| compound | symmetry | system | theory | result |
|---|---|---|---|---|
| cadmium zinc oxide (CdZn3O4) | Cm | +2% equibiaxial strain in (100) | PBEsol | a-axis length 21.80 Å; unit-cell edge length b 3.368 Å; c lattice constant 5.913 Å; crystallographic density D_x 5.916 g cm⁻³; mean nearest-neighbour (NN) spacing 2.003 Å; shortest Cd–neighbor distance in the first coordination shell 2.158 Å |
| cubic perovskite RbCuF3 | - | - | LAK | volume 13.7 Å^3/atom |
| W3Co3GeSi2 | P-62m | - | rVV10 | electronic density of states near the Fermi level (within about 0.2 eV) 0.974 states/eV per atom |
| Cd5S2Se2Te | I-4m2 | - | r2SCANh | computed min. direct gap 1.504 eV |
| TiSiO4 | I41md | - | PBEsol | wavenumber of the lowest-lying optical phonon at the Brillouin zone centre (negative if imaginary) -66.48 cm^-1; mean high-frequency relative permittivity 5.903; static refractive index n(0) averaged over directions 2.430 |
| lithium gallium vanadium oxide (Li2GaVO4) | C2/m | - | LDA | electronic density of states near the Fermi level (within about 0.2 eV) 0.351 states/eV per atom; spin polarization around the Fermi energy 99.77 %; highest spin moment of any atom 1.763 μB |
| HfZrTi2O8 | C222 | +1% biaxial strain in the (100) plane | r2SCAN | maximum first-shell Zr–neighbour separation r_max 2.175 Å; relative change in the (100) interplanar spacing -1.173 % |
| Al3B4N7 | Cm | at 2 gigapascals | GLLB-SC | hole effective mass (harmonic mean over directions) 1.529 m_0 |